Simulation summary

At the r²SCAN level, the Ba3SnS5 (111) surface in No. 140 shows a surface energy per unit area of 0.49 J m⁻². At the r²SCAN level, the ThPtSi (101) surface in No. 109 shows a surface energy per unit area of 1.67 J m⁻². According to r²SCAN, the (012) surface plane of Tm2Te3 (thulium(III) telluride) in No. 70 has a surface energy per unit area of 0.50 J m⁻². According to r²SCAN, the (001) surface of MgIn2GeN4 in I-42m (remark: may be polar) has a surface energy per unit area of 2.35 J m⁻². At the r²SCAN level, the (10-10) surface of AgZnAsO4 in P63 shows a surface energy per unit area of 0.67 J m⁻². According to r²SCAN, the ScHfN2 (01-13) surface in No. 164 has a surface energy per unit area of 1.86 J m⁻². At the r2SCAN+rVV10 level, the Ba2Bi (101) surface in No. 139 shows a surface energy per unit area of 0.52 J m⁻². At the r²SCAN level, the GeB31CN31 (01-12) surface in No. 160 (remark: may be polar) shows a surface energy per unit area of 2.78 J m⁻². At the r2SCAN+rVV10 level, the Cu2SnTe3 (010) surface in No. 44 shows a surface energy per unit area of 0.44 J m⁻². According to GGA-PBEsol, the Ta35WN18 (310) surface in No. 8 has a surface energy per unit area of 3.18 J m⁻². According to r²SCAN, the La3Sc5O12 (100) surface in No. 6 has a surface energy per unit area of 1.23 J m⁻². According to r²SCAN, the (023) surface of BaLa3GeN2 in Cmcm (remark: perhaps lowered by a distortion) has a surface energy per unit area of 0.65 J m⁻². According to r²SCAN, the (312) surface of Sc2ZrTaReOs3 in Pmm2 has a surface energy per unit area of 2.81 J m⁻². According to r²SCAN, the Zn2Mn3O8 (110) surface in No. 212 has a surface energy per unit area of 0.95 J m⁻². According to r2SCAN+rVV10, the Sr3PtBO2N (110) surface in No. 129 has a surface energy per unit area of 0.91 J m⁻². According to r2SCAN+U, the MgMnHfO4 (110) surface in No. 91 (remark: may be polar) has a surface energy per unit area of 1.70 J m⁻². According to r²SCAN, the (11-22) surface plane of niccolite (nickel arsenide) (NM calculation) (remark: perhaps lowered by a distortion) has a surface energy per unit area of 0.94 J m⁻². At the r²SCAN level, the GdIn7Se19S (001) surface in No. 4 shows a surface energy per unit area of 0.14 J m⁻². At the r²SCAN level, the Th2CuAl (013) surface in No. 38 shows a surface energy per unit area of 1.24 J m⁻². According to r²SCAN, the Zr4NbGe3 (310) surface in No. 140 has a surface energy per unit area of 1.96 J m⁻². At the r2SCAN+rVV10 level, the (100) surface plane of Al2Te3 (aluminium telluride) in No. 9 (remark: may be polar) shows a surface energy per unit area of 0.52 J m⁻². At the r²SCAN level, the PtGeSe (302) surface in No. 198 shows a surface energy per unit area of 1.25 J m⁻². At the r²SCAN level, the Ba2LaAlO5 (101) surface in No. 140 shows a surface energy per unit area of 0.33 J m⁻². According to r²SCAN, the (411) surface of Sr5Cu6O8 in Im-3m (remark: perhaps lowered by a distortion) has a surface energy per unit area of 0.91 J m⁻².